Simulation summary

1. Zr2Cu2Ga3 (P21/m): HSE06 hybrid DFT density of states within about 0.4 eV of the Fermi level 0.262 states/eV per atom
2. Gd2Ni8SiGe (Immm): r2SCAN meta-GGA density of states within about 0.4 eV of the Fermi level 0.612 states/eV per atom, spin polarisation near the Fermi level 6.34 %, shear modulus (Hill average) 72.64 GPa, Young's modulus (Hill average) 189.6 GPa, highest zone-centre vibration of the computed cell 382.2 cm⁻¹, largest spin moment on one atom 7.074 μB
3. Hf4InN3 (P63/mmc), O substituting for N (site 2 of 2), 1 in 18: SCAN+rVV10 density of states within about 0.4 eV of the Fermi level 0.271 states/eV per atom
4. La2AlGe2 (P4/mbm): r2SCAN meta-GGA density of states within about 0.4 eV of the Fermi level 0.479 states/eV per atom
5. Mg3Ir2ZnSi2 (P3m1), Cu_Mg (next to 4 Ir, 4 Mg and 3 Si), 1 out of 12: HSE06 hybrid DFT density of states within about 0.4 eV of the Fermi level 0.247 states/eV per atom
6. AgCu2 (Cm), Co_Cu (site 3 of 6), 1 out of 24: GGA-PBEsol density of states within about 0.4 eV of the Fermi level 0.373 states/eV per atom, spin polarisation near the Fermi level -17.78 %, net spin moment of the cell 1.351 μB, largest spin moment on one atom 1.400 μB
7. Zr4V8W4C5N3 (Fmm2): r²SCAN+SOC density of states within about 0.4 eV of the Fermi level 0.439 states/eV per atom
8. NbSn5 (Pmma): r2SCAN meta-GGA density of states within about 0.4 eV of the Fermi level 0.431 states/eV per atom